| compound | space group | observed | method | result |
|---|---|---|---|---|
| CoBe4Al intermetallic | F-43m | - | Meep, on r2SCAN with the gap of HSE06 | wire-grid PER at 365 nm 51.8 dB; wire grid polarizer transmission (365 nm) 59 % |
| KSb3S5 | P2_1/c | - | r2SCAN+rVV10 | lowest optical phonon frequency at Γ 29 cm^-1; highest phonon frequency at Γ with the non-analytical term correction 360 cm^-1; zero-frequency birefringence 3.97; wavenumber of the lowest infrared-active vibration 45 cm^-1 |
| NiAs-type PtPb | - | - | DFT (r2SCAN) | magnetic moment per atom 0.00 μ_B/atom |
| yttrium indium oxide (Y5In2O2) | Imma | - | linear response in r2SCAN | EPC constant λ 0.34 |
| V2SiO4 | Imma | - | r2SCAN+U | cell volume per atom 10.2 Å³/atom |
| titanium niobium tin telluride (TiNb5SnTe) | Pmm2 | - | r2SCAN+rVV10 | shear modulus 68 GPa; Young's modulus (Y) 180 GPa |
| calcium manganese oxide (Ca2MnO4) | I4_1/acd | Ca2MnO4 (K2NiF4 type, I4/mmm): density = 4.067 g/cm³ (powder, 298 K, from measured lattice constants, X-ray density) | r2SCAN+U | density 4.10 g/cc; formation energy with respect to competing phases -14 meV atom⁻¹ |
| gallium vanadium oxide (GaVO4) | P2/c | - | DFT (r2SCAN) | orientationally averaged coefficient of linear thermal expansion α_L at 300 K from fully quasiharmonic r²SCAN calculations 19.5 ppm/°C; proportion of the positive part of the thermal expansion coefficient α at 300 K cancelled by phonons with Grüneisen parameter γ < 0, from the r2SCAN functional 6 % |